- GdScBr6 (C2): r2SCAN+rVV10 magnetisation 0.31 T
- La2Y3Si4 (P2_1/c): r2SCAN magnetisation 0.056 T, spin polarisation at Fermi level 34 %
- Rb2CuClF3 (Aea2): r2SCAN+U magnetisation 0.081 T
- CaLa2Sc (P4/mmm): r2SCAN magnetisation 0.045 T, spin polarisation at Fermi level 30 %
- La2YNi (Pnma): r2SCAN magnetisation 0.032 T, spin polarisation at Fermi level 4 %
- Sc3IrO (R-3c): r2SCAN magnetisation 0.081 T, spin polarisation at Fermi level 1 %
- RbK2Gd(AsO4)2 (P-3m1): r2SCAN magnetisation 0.35 T
- TiNi5Pt6 (C2/m): r2SCAN magnetisation 0.39 T, spin polarisation at Fermi level -56 %
- HgPuO4 (P2_1/c): r2SCAN magnetisation 0.23 T
- Fe3CoRh12 (P4/mmm): r2SCAN magnetisation 0.44 T, spin polarisation at Fermi level -5 %
- Tutton salt K2Ni(SeO4)2·6H2O: r2SCAN+U magnetisation 0.069 T
- FeZn3 (P4/mmm): r2SCAN magnetisation 0.58 T, spin polarisation at Fermi level -26 %
- Ce2Al3Ge4 (Cmce): r2SCAN magnetisation 0.14 T, spin polarisation at Fermi level 36 %
- SrCr2(P2O7)2 (P-1): r2SCAN+U magnetisation 0.28 T
- Ti4CoRh3 (P4/mmm): r2SCAN magnetisation 0.072 T, spin polarisation at Fermi level 17 %
- LaFe5As3 (Cmcm): r2SCAN magnetisation 1.08 T, spin polarisation at Fermi level -39 %
- Li4CeSc3S8 (R-3m): r2SCAN magnetisation 0.038 T, spin polarisation at Fermi level 71 %
- ZrCo4Al (F-43m): r2SCAN magnetisation 0.80 T, spin polarisation at Fermi level -51 %
- Sc9In2Al (P4/mmm): r2SCAN magnetisation 0.24 T, spin polarisation at Fermi level 66 %
- Ba3EuBr8 (I4/mmm): r2SCAN+rVV10 magnetisation 0.19 T
- V2P5O16 (P2/c): r2SCAN+U magnetisation 0.11 T, spin polarisation at Fermi level 100 %
- MnTeF2 (R-3m): r2SCAN+U+rVV10 magnetisation 0.71 T, spin polarisation at Fermi level 2 %
- Rb4Pu3SnTe8 (R-3m): r2SCAN+rVV10 magnetisation 0.27 T, spin polarisation at Fermi level 81 %
- Fe3Zn2 (P-1): r2SCAN magnetisation 1.45 T, spin polarisation at Fermi level -28 %